DFT results

Compound	Case	Theory	Remark	Thermochemical threshold energy at 0 K [eV]
gas-phase dissociative electron attachment e⁻ + CuH(dmap) → Cu(dmap) + H⁻	dmap: 1-dimethylamino-2-propoxo	ωB97M-V//ωB97X-D3(BJ)	not checked against measurements	1.54